DFT results

Compound, Symmetry, System, Method, Surface energy [J m-2]
Zr2NiAsP, P63/mmc, "(11-20) surface plane, thickness t = 7.6 Å", PBEsol, 2.01
Ga2Al2NP3, Cm, "(010) surface plane, thickness t = 7.3 Å", PET-OMAD-S+D3(BJ) (machine-learned potential), 1.14